First-principles data

[harmonic transition-state theory on r2SCAN+rVV10//rev-vdW-DF2] the reaction N2H4* → NH2NH* + H* on Ir(211) precovered with 9.1 NH per nm², 1.09 nm² cell (remark: the same calculation in rev-vdW-DF2 missed its lab check on clean surfaces' barriers; the layer rearranges into a higher form than its reference, and a lower one may exist; any barrier to entering the layer is left out): log₁₀ of the reaction probability per gas-surface collision at 300 °C, without blocking by the layer = -2.3
[rev-vdW-DF2] reaction Mo(CH2CHCH2)Cp(CO)2* → Mo(CH2CCH2)Cp(CO)2* + H* on Mo(321) precovered with 10.8 O per nm², lateral cell area: 1.67 nm² (remark: this method missed its lab check on clean surfaces' barriers): transition-state energy referenced to the vapour-phase reactant = 0.40 eV
[optB86b-vdW on r2SCAN geometries] CoSi2 [Fm-3m, no. 225], vacancy-assisted La migration, substitutional on the Si site, paired with a Si vacancy, chemical potentials limited by the elemental phases or spontaneous vacancy formation, competing compounds neglected (remark: the same calculation in r2SCAN missed its lab check; a structure wasn't relaxed in its final electronic state; an upper bound; diffusion in real samples may be far faster): diffusion activation energy at the equilibrium vacancy concentration under Co-rich conditions = 1.19 eV, diffusion activation energy at the equilibrium vacancy concentration under Si-rich conditions = 1.86 eV
[r2SCAN+rVV10] SiH2Cl2 adsorbed on fluorinated monoclinic ZrO2(001), with 7.5 bridging F per nm², coverage 0.93 per nm², intact (remark: at best metastable, as a reacted form is lower in r2SCAN+rVV10): shortest bond from adsorbate Cl to surface Zr = 2.85 Å, largest Si-Cl bond length change upon adsorption = 0.061 Å, largest Si-H bond length change upon adsorption = -0.009 Å
[GGA-PBEsol] CdTe [F-43m, no. 216], pure shear stress on the (110) plane in the [001] direction: shear force per unit deformed area at 1.4% shear strain = 0.28 GPa, shear force per unit deformed area at 3.5% shear strain = 0.70 GPa, shear force per unit deformed area at 7% shear strain = 1.39 GPa, shear force per unit deformed area at 10.5% shear strain = 2.09 GPa, shear force per unit deformed area at 14% shear strain = 2.79 GPa, shear force per unit deformed area at 17.5% shear strain = 3.49 GPa
[PBE0-D3(BJ)//ωB97X-D3(BJ)] gas-phase MoBr4···BCl3 adduct formed prior to ligand exchange to MoBr3Cl and BBrCl2, total spin 1 (remark: not checked against measurements): enthalpy relative to the separated reactants at 298 K = -11.6 kJ/mol
[RPBE on rescaled r2SCAN geometries] NbB2 [P6/mmm], Cl trapped at a vacancy of Nb (remark: not checked against measurements; the real crystal is probably full of vacancies, unlike this ideal one; the small cell strains the interstitial, raising its energy): base-10 logarithm of the number of vacancies per host atom needed to bind half of the chlorine atoms at 100 °C = -68.8, base-10 logarithm of the number of vacancies per host atom needed to bind half of the chlorine atoms at 400 °C = -38.7, base-10 logarithm of the number of vacancies per host atom needed to bind half of the chlorine atoms at 800 °C = -24.7
[HSE06 on r2SCAN geometries] amorphous GaZnO_x (Ga/Zn = 5/1), O atom (bonded to 3 Ga; 2.62 Å from the defect) (the lower in coupling of 2 such) at interstitial H (charge -1; as H on metal; nearest metals Ga at 1.6 Å, Ga at 2.6 Å, Ga at 2.7 Å, Ga at 2.8 Å and Zn at 2.9 Å) (remark: such values missed their lab check; a learned potential made the glass; usually not the lowest form at this charge; the sign means little, as η is near 1): C_Q(¹⁷O) = 4.07 MHz
[PBEsol (partly with r2SCAN force constants) + T-matrix and Boltzmann transport] rutile GeO2 [P42/mnm, no. 136], H in an interstitial position, defect charge +1, conc. 1E20 cm-3, w/o free-carrier scattering, directional avg. (remark: the same calculation in r2SCAN missed its lab check on dopants that give free carriers; the defect's scattering is probably a little low): phononic thermal conductivity k_ph at 200 K = 68.5 W/(m K), phononic thermal conductivity k_ph at 400 K = 29.4 W/(m K), phononic thermal conductivity k_ph at 600 K = 18.8 W/(m K)
[r²SCAN] polar orthorhombic (Pca21) ZrO2 with Be on 3.12% of the cation sites and compensating vacancies on 1.56% of the O sites, uniform cation-plane-crossing switching path through Pbcm (oxygen crosses), (001) film, ε_biax = -2%, one quasirandom Zr31BeO63 cell (remark: not checked against measurements): transition-state energy for polarization switching, relative to the initial polar state = 132.9 meV per formula unit, reaction energy of polarization switching, E_final − E_initial, without dopant rearrangement = 12.6 meV per formula unit, switched charge density along c divided by two (P_s) = 69.9 μC/cm²
[detailed balance with unit sticking on r2SCAN+rVV10//rev-vdW-DF2] HCHO adsorbed on θ-CuAl2(101) (Al/Cu-terminated) (remark: the same calculation in rev-vdW-DF2 missed its lab check on binding energies): log₁₀ of the desorption rate coefficient in s⁻¹ at 200 °C = -1.1, log₁₀ of the desorption rate coefficient in s⁻¹ at 300 °C = 2.1, log₁₀ of the desorption rate coefficient in s⁻¹ at 400 °C = 4.3
[r²SCAN] ZrSi2 [Cmcm, no. 63], oxygen trapped by the silicon vacancy, most stable of the nonequivalent Si vacancy sites, O with 1 Si and 2 Zr neighbors: d_min(O-Si) = 1.73 Å, d_min(O-Zr) = 2.17 Å, off-centre distance of oxygen from the closest ideal silicon site (vacated) = 0.87 Å